Simulation summary

We ran WC on ordered Al0.75In0.25P in #215 and found that its calculated band gap is 1.67 eV.